First-principles data

[PW91] YSc2Al3N6 (P2/m) (remark: doubtful: it includes the strain energy of another functional's geometry): energy relative to the composition-weighted average of YSc5N6 and YAl5N6 in their P2/m forms = 143 meV atom⁻¹